With r2SCAN+U, we obtain for quadruple perovskite CaCu3Mn4O12 a net moment of 0.5 μB/atom. Calculations on orthorhombic Sr2ZnRuO5 (Cmc2_1, no. 36) with r²SCAN yield a net moment of 0.0 μB/atom. Calculations on monoclinic NaMnBO3 (C2/c, no. 15) with r2SCAN+U yield a net moment of 0.0 μB/atom. With r²SCAN, we obtain for monoclinic AgVS2 (C2/m, no. 12) a net moment of 0.0 μB/atom.